Crystal; Space group; System; Theory; Result
W2TiMoSe8; Pmm2; -; r2SCAN+rVV10; "mean nearest-neighbour (NN) spacing 2.533 Å; unit cell dimension a 3.335 Å; b lattice parameter 12.98 Å; c-axis length 5.825 Å; ⟨dNN⟩ (Se site, 3-fold coordination) 2.541 Å"
MgB4; Pnma, No. 62; +3.6% (001) biaxial strain, out-of-plane dimension fixed; HSE06; "mean nearest-neighbour (NN) spacing 1.882 Å; shortest Mg–X distance (X in the first shell) 2.399 Å; largest Mg–ligand distance in the first coordination shell 2.503 Å"